Calculated properties

compound & space group & system & functional & result \\
\hline
Hf4N3 & R-3m, #166 & ε_biax = +3% in the (0001) plane, all other strains zero & DFT-PBEsol & density of states within about 0.2 eV of the Fermi energy 0.381 states/eV per atom; elastic strain energy 38.93 meV atom⁻¹; average of the two in-plane principal stresses (tension taken as positive) 15.01 GPa \\
C4LaSi4 & P-6m2, #187 & - & SCAN & density of states within about 0.2 eV of the Fermi energy 0.337 states/eV per atom \\